crystal & space group & method & remark & result & experiment \\
\hline
SnPbCd2Br4I4 & P-1 & r²SCAN+rVV10 & - & density ρ 5.384 g cm⁻³; average nearest-neighbor distance 2.915 Å; lattice parameter along the a axis 7.860 Å; b 7.974 Å; cell parameter along the c axis 8.533 Å; mean Pb–neighbor distance (6 nearest neighbors) 3.093 Å & - \\
Cs2K2CdAsP & R3m & HSE06 & - & density ρ 3.123 g cm⁻³; average nearest-neighbor distance 3.086 Å; lattice parameter along the a axis 5.906 Å; cell parameter along the c axis 29.70 Å; mean nearest-neighbor distance dNN(P) 2.403 Å; mean nearest-neighbor distance dNN(As) 2.492 Å & - \\
Na2PbGeCl6 & R3 & PBEsol & - & density ρ 3.338 g cm⁻³; average nearest-neighbor distance 2.677 Å; lattice parameter along the a axis 7.074 Å; cell parameter along the c axis 18.55 Å; mean Na–neighbor distance (6 nearest neighbors) 2.813 Å & - \\
ordered GeSe0.25S0.75 & Cm & r²SCAN+rVV10 & - & density ρ 3.979 g cm⁻³; average nearest-neighbor distance 2.430 Å; mean S–neighbor distance (3 nearest neighbors) 2.420 Å; mean Se–neighbor distance (3 nearest neighbors) 2.529 Å & - \\
LiCu2TaSeS3 & Cm & PBEsol & - & density ρ 4.486 g cm⁻³; average nearest-neighbor distance 2.339 Å; lattice parameter along the a axis 7.680 Å; b 7.825 Å; cell parameter along the c axis 6.042 Å; β (conventional cell) 91.97 degrees & - \\
HfSc5Ru4Ni2 & I4/mmm & PBEsol & - & density ρ 8.119 g cm⁻³; average nearest-neighbor distance 2.723 Å; lattice parameter along the a axis 4.498 Å; cell parameter along the c axis 18.70 Å; mean Sc–neighbor distance (8 nearest neighbors) 2.732 Å; mean Hf–neighbor distance (8 nearest neighbors) 2.759 Å & - \\
La5TaNbO12 & C2 & r2SCAN & - & density ρ 6.506 g cm⁻³; average nearest-neighbor distance 2.199 Å; lattice parameter along the a axis 12.98 Å; b 6.107 Å; cell parameter along the c axis 7.826 Å; β (conventional cell) 107.4 degrees & - \\
LaLu3O4Bi4S8 & I4mm & r²SCAN+D3(BJ) & - & density ρ 7.103 g cm⁻³; average nearest-neighbor distance 2.451 Å; lattice parameter along the a axis 5.517 Å; cell parameter along the c axis 27.96 Å; mean Lu–neighbor distance (4 nearest neighbors) 2.208 Å; mean La–neighbor distance (4 nearest neighbors) 2.388 Å & - \\
Hg2ZnCd3S2Se4 & P1 & HSE06 & - & density ρ 6.093 g cm⁻³; average nearest-neighbor distance 2.513 Å; lattice parameter along the a axis 7.327 Å; b 7.338 Å; cell parameter along the c axis 7.339 Å; mean Zn–neighbor distance (4 nearest neighbors) 2.460 Å & - \\
ordered Ba1.5Sr0.5CaTcO6 & P-4 & PBEsol & - & density ρ 5.719 g cm⁻³; average nearest-neighbor distance 2.100 Å; lattice parameter along the a axis 5.809 Å; cell parameter along the c axis 8.325 Å; mean Ba–neighbor distance (12 nearest neighbors) 2.936 Å; mean Sr–neighbor distance (12 nearest neighbors) 2.907 Å & - \\
Zr8C5N & Immm & r2SCAN & - & density ρ 6.460 g cm⁻³; average nearest-neighbor distance 2.300 Å; lattice parameter along the a axis 6.646 Å; b 6.686 Å; cell parameter along the c axis 9.299 Å; mean N–neighbor distance (6 nearest neighbors) 2.287 Å & - \\
SbAs3Ag4Se8 & R-3m & r2SCAN & - & density ρ 6.635 g cm⁻³; average nearest-neighbor distance 2.778 Å; lattice parameter along the a axis 7.899 Å; cell parameter along the c axis 19.59 Å; mean Sb–neighbor distance (6 nearest neighbors) 2.836 Å; mean As–neighbor distance (6 nearest neighbors) 2.751 Å & - \\
Cd2Hg4SeS5 & P1 & r2SCAN & - & density ρ 6.619 g cm⁻³; average nearest-neighbor distance 2.563 Å; lattice parameter along the a axis 7.298 Å; b 7.298 Å; cell parameter along the c axis 7.307 Å; mean Se–neighbor distance (4 nearest neighbors) 2.655 Å & - \\
ZnPb3S4 & P-1 & PBEsol & - & density ρ 7.269 g cm⁻³; average nearest-neighbor distance 2.631 Å; mean Zn–neighbor distance (6 nearest neighbors) 2.624 Å & - \\
ordered Ba0.75Sr0.25O & Amm2 & HSE06 & - & density ρ 4.504 g cm⁻³; average nearest-neighbor distance 2.488 Å; lattice parameter along the a axis 4.244 Å; b 9.987 Å; cell parameter along the c axis 9.806 Å; mean Ba–neighbor distance (4 nearest neighbors) 2.558 Å & - \\
MnFe3B4 & Pc & PBEsol & - & density ρ 7.002 g cm⁻³; average nearest-neighbor distance 1.955 Å; lattice parameter along the a axis 4.112 Å; b 4.112 Å; cell parameter along the c axis 7.730 Å; β (conventional cell) 105.4 degrees & - \\
Mo3CP & Cmcm & r2SCAN & - & density ρ 8.605 g cm⁻³; average nearest-neighbor distance 2.178 Å; lattice parameter along the a axis 3.191 Å; b 10.33 Å; cell parameter along the c axis 7.747 Å; mean P–neighbor distance (8 nearest neighbors) 2.512 Å & - \\
VW3Rh8 & C2/m & r2SCAN & - & density ρ 13.87 g cm⁻³; average nearest-neighbor distance 2.656 Å; lattice parameter along the a axis 7.760 Å; b 7.760 Å; cell parameter along the c axis 5.994 Å; β (conventional cell) 108.9 degrees & - \\
Ti4Zr2Co5Rh & I4/mmm & PBEsol & - & density ρ 7.717 g cm⁻³; average nearest-neighbor distance 2.530 Å; lattice parameter along the a axis 4.156 Å; cell parameter along the c axis 19.23 Å; mean Co–neighbor distance (4 nearest neighbors) 2.474 Å; mean Rh–neighbor distance (4 nearest neighbors) 2.613 Å & - \\
ScMo2AlIn3 & Fmm2 & r2SCAN & - & density ρ 7.540 g cm⁻³; average nearest-neighbor distance 2.769 Å; lattice parameter along the a axis 5.530 Å; b 9.721 Å; cell parameter along the c axis 9.969 Å; mean Al–neighbor distance (9 nearest neighbors) 2.820 Å & - \\
CuGaS2 & C2/m & PBEsol & - & density ρ 4.339 g cm⁻³; average nearest-neighbor distance 2.193 Å; mean S–neighbor distance (4 nearest neighbors) 2.358 Å & CuGaS2 (gallite, I-42d): density 4.35 g/cm³ (calculated from X-ray cell) \\
Mg3SnSTeSe2 & Cm & HSE06 & - & density ρ 4.590 g cm⁻³; average nearest-neighbor distance 2.704 Å; lattice parameter along the a axis 13.20 Å; b 3.989 Å; cell parameter along the c axis 7.108 Å; β (conventional cell) 100.2 degrees & - \\
ScSbS3 & P2_1/m & HSE06+D3 & - & density ρ 3.719 g cm⁻³; average nearest-neighbor distance 2.533 Å; lattice parameter along the a axis 6.797 Å; b 3.735 Å; cell parameter along the c axis 9.248 Å; β (conventional cell) 90.38 degrees & - \\
FeMn4CoPt4 & Amm2 & PBEsol & - & density ρ 13.99 g cm⁻³; average nearest-neighbor distance 2.478 Å; lattice parameter along the a axis 4.312 Å; b 2.838 Å; cell parameter along the c axis 21.62 Å; mean Co–neighbor distance (12 nearest neighbors) 2.603 Å & - \\
SbTaO4 & Cmc21 & r2SCAN & - & density ρ 7.344 g cm⁻³; average nearest-neighbor distance 1.959 Å; lattice parameter along the a axis 3.929 Å; b 14.72 Å; cell parameter along the c axis 5.735 Å; mean Ta–neighbor distance (2 nearest neighbors) 1.904 Å & SbTaO4 (stibiotantalite, Pna21): density 7.5 g/cm³ (single crystal, specific gravity) \\
SrCa2Ga9 & R-3m & PBEsol & doubtful & density ρ 5.473 g cm⁻³; average nearest-neighbor distance 2.821 Å; cell parameter along the c axis 26.33 Å & - \\
LiMg3W2Pd18 & I4mm & r2SCAN & - & density ρ 10.92 g cm⁻³; average nearest-neighbor distance 2.719 Å; lattice parameter along the a axis 5.518 Å; cell parameter along the c axis 23.60 Å; mean Mg–neighbor distance (12 nearest neighbors) 2.793 Å; mean Li–neighbor distance (12 nearest neighbors) 2.780 Å & - \\
Co12CuPd3 & P-6m2 & r2SCAN & - & density ρ 9.668 g cm⁻³; average nearest-neighbor distance 2.467 Å; lattice parameter along the a axis 5.117 Å; cell parameter along the c axis 8.258 Å; mean Cu–neighbor distance (12 nearest neighbors) 2.591 Å; mean Pd–neighbor distance (12 nearest neighbors) 2.599 Å & - \\
TiNi3 & P6_3/mmc & PBEsol & - & density ρ 8.260 g cm⁻³; average nearest-neighbor distance 2.463 Å; lattice parameter along the a axis 5.031 Å; cell parameter along the c axis 4.107 Å; mean Ti–neighbor distance (12 nearest neighbors) 2.527 Å; mean Ni–neighbor distance (12 nearest neighbors) 2.512 Å & - \\
NaMg2AlSe3S & Cm & PBEsol & - & density ρ 3.038 g cm⁻³; average nearest-neighbor distance 2.416 Å; lattice parameter along the a axis 8.854 Å; b 8.769 Å; cell parameter along the c axis 6.746 Å; β (conventional cell) 129.9 degrees & - \\
ordered Ta0.5Nb0.5Pt2 & Cmmm & r2SCAN & - & density ρ 18.02 g cm⁻³; average nearest-neighbor distance 2.743 Å; mean Ta–neighbor distance (10 nearest neighbors) 2.779 Å; mean Nb–neighbor distance (10 nearest neighbors) 2.780 Å & - \\
arsenious sulfide & C2/m & r²SCAN+D3(BJ) & - & density ρ 3.783 g cm⁻³; average nearest-neighbor distance 2.314 Å; lattice parameter along the a axis 13.33 Å; b 3.551 Å; cell parameter along the c axis 9.168 Å; β (conventional cell) 95.62 degrees & As2S3 (phase not stated): density 3.49 g/cm³ \\